Computed values

Calculations on C-site Be (Be_{C}) in Ti2CN (space group I4_1/amd, no. 141) (ordered alloy) with DFT-r2SCAN yield a Bader charge of Be of -0.57 e, a magnetic moment of Be of 0 μB, a relaxation volume of 4.1 Å³ and a shortest Be-Ti distance of 2.22 Å.